Computed values

Compound & Space group & Functional & Remark & Result \\
\hline
R-3m LiPb(11-20) on R3m MoS2(0001) & - & r²SCAN+rVV10 & this method failed a lab check: work of separation & work of separation 0.466 J/m² \\
interface between AuMo and amorphous ZrO$_{2}$ & - & r2SCAN meta-GGA & a learned potential made the glass; this method failed a lab check: effective work function on HfO₂ & effective work function of the metal on the dielectric 4.37 eV \\
V$_{3}$GaC$_{2}$ & P6$_{3}$/mmc & r2SCAN meta-GGA & - & magnetic moment per atom 0.00 μB per atom \\
I4/mmm In(101) on Pm-3m TiRu(111) & - & r²SCAN+rVV10 & - & work of separation 3.55 J/m²; minimum interfacial distance 2.73 Å; Φ(film) − Φ(substrate) -0.252 eV \\
Rh (110) (Fm$\bar{3}$m) deposited on La$_{2}$Zr$_{2}$O$_{7}$ (110) (Fd$\bar{3}$m) & - & r²SCAN+rVV10 with HSE06 band edges & this method failed a lab check: a barrier's change between two metals on one substrate & E$_{c}$ − E$_{F}$ at the interface 2.28 eV; E$_{F}$ − E$_{v}$ at the interface 3.27 eV \\
In$_{4}$Sn$_{3}$O$_{12}$ (001) (P$\bar{1}$) covered by LaCuO$_{2}$ (11$\bar{2}$0) (R$\bar{3}$m) & - & r²SCAN+rVV10 with HSE06 band edges & - & valence band offset of the film with respect to the substrate 1.97 eV; conduction band offset of the film with respect to the substrate 3.01 eV \\
AlSb/CdSe interface, strained to AlSb (110) & - & HSE06 + SOC & this method failed a lab check: barrier for electrons & conduction band offset of the second layer with respect to the first layer -1.36 eV \\
ZnS (110) (F$\bar{4}$3m)/SrTiO$_{3}$ (100) (Pm$\bar{3}$m) interface, lattice match 3 & - & r²SCAN+rVV10 & - & work of separation 0.600 J/m²; minimum interfacial distance 2.05 Å; interface dipole potential step ΔV 1.35 eV \\
film of PtSi on InGaP$_{2}$ (110) & - & r2SCAN meta-GGA & - & energy per unit interface area 0.788 J/m² \\
Bi (01$\bar{1}$2) (R$\bar{3}$m)/MgB$_{4}$ (100) (Pnma) interface & - & r²SCAN+rVV10 & this method failed a lab check: work of separation & work of separation 0.625 J/m² \\
Zn0.375Cd0.625Se/Hg0.4375Mg0.5625Se on InP(001) & - & HSE06 + SOC & - & conduction band offset of the second layer with respect to the first layer -0.185 eV; valence band offset of the first layer with respect to the second layer 0.101 eV; calculated energy gap of the first layer 1.62 eV; calculated energy gap of the second layer 1.53 eV \\
AlF$_{3}$ (10$\bar{1}$1) (R$\bar{3}$c) covered by WSe$_{2}$ (0001) (P6$_{3}$/mmc) & - & r²SCAN+rVV10 with HSE06 band edges & - & valence band offset of the film with respect to the substrate 8.75 eV; conduction band offset of the film with respect to the substrate -0.581 eV \\
Fe$_{3}$C (010) (Pnma)/Na$_{3}$As (10$\bar{1}$0) (P6$_{3}$/mmc) interface & - & r²SCAN+rVV10 & - & minimum interfacial distance 2.55 Å; interface dipole potential step ΔV 1.97 eV \\
P6/mmm YSi2(11-20) on I-42d SiO2(001) & - & r²SCAN+rVV10 & - & minimum interfacial distance 1.70 Å \\
NiSi (011) (Pnma)/SrCaSn (100) (Pnma) interface, lattice match 4 & - & r²SCAN+rVV10 & this method failed a lab check: work of separation & work of separation 1.73 J/m² \\
HfZrO$_{4}$ (001) (P$\bar{1}$) [baddeleyite (001)] covered by Ba$_{2}$ZrS$_{4}$ (001) (I4/mmm) & - & r²SCAN+rVV10 with HSE06 band edges & - & valence band offset of the film with respect to the substrate 1.73 eV; conduction band offset of the film with respect to the substrate -2.28 eV \\
Ta (110) (Im$\bar{3}$m)/AlInN$_{2}$ (100) (Pmc2$_{1}$) [wurtzite (11-20)] interface, lattice match 2 & - & r²SCAN+rVV10 & this method failed a lab check: work of separation & work of separation 3.39 J/m² \\
CrTa on amorphous ZrO2 & - & r2SCAN meta-GGA & a learned potential made the glass & metal work function after separation from the dielectric 4.08 eV; W$_{sep}$ (unrelaxed) 3.51 J/m² \\
Fm-3m TiC(100) on Fm-3m YN(100) & - & r²SCAN+rVV10 & this method failed a lab check: work of separation & work of separation 0.893 J/m² \\
Fm-3m Al(111) on R-3m YOF(0001) & - & r²SCAN+rVV10 with HSE06 band edges & this method failed a lab check: a barrier's change between two metals on one substrate & E$_{c}$ − E$_{F}$ at the interface 2.44 eV; E$_{F}$ − E$_{v}$ at the interface 4.22 eV \\
ThSe (100) (Fm$\bar{3}$m)/CdS (110) (F$\bar{4}$3m) interface, lattice match 2 & - & r²SCAN+rVV10 & this method failed a lab check: work of separation & work of separation 1.09 J/m² \\
Hf$_{3}$AlN (001) (Cmcm)/SrZrO$_{3}$ (001) (Pnma) interface & - & r²SCAN+rVV10 & - & minimum interfacial distance 2.00 Å; interface dipole potential step ΔV 1.47 eV \\
CuAu (101) coating on HfSiO$_{4}$ (100) & - & r²SCAN+rVV10 & this method failed a lab check: a work of adhesion's change between two substrates & work of separation 0.710 J/m²; W$_{adh}$ (upper limit 2 × metal surface energy) 0.714 J/m²; wetting angle θ 120 deg \\
MoTe$_{2}$/HfSe$_{2}$ vdW heterojunction & - & HSE06 with r²SCAN's spin-orbit shift & - & calculated energy gap of the bottom layer 1.13 eV; calculated energy gap of the top layer 1.37 eV \\